First-principles data

- URu2Si2 (space group I4/mmm, #139): rev-vdW-DF2 (remark: in its own antiferromagnetic order) net magnetic moment 0.0 μB per atom
- dhcp lanthanum: HSEsol net magnetic moment 0.0 μB per atom